## α-cristobalite SiO2(101) with 4.9 single silanols per nm², C atom (in C3H9O2Si; bonded to 3 H and O; one of 2 alike) of the adsorbed product of the step O-H* + SiMe(OMe)3 → O-SiMe(OMe)2* + MeOH, coverage 0.61 per nm²
r2SCAN+rVV10 results
remark: the product may have lower forms
bond length C-H: 1.09 Å
bond length C-O: 1.43 Å
height above the adsorbate-free surface's top heavy atom: 1.7 Å